Computed values

BaZnCdO3 [Imm2] by WC => energy of mixing from BaZn2O3 and BaCd2O3 in the Immm structure 24.74 meV/atom
Ba2 Cd3 O6 Zn1 [C2, monoclinic] by DFT (r2SCAN) (remark: doubtful: the cell and its end members may not have kept one structure) => energy of mixing from BaZn2O3 and BaCd2O3 in the Immm structure 15.54 meV/atom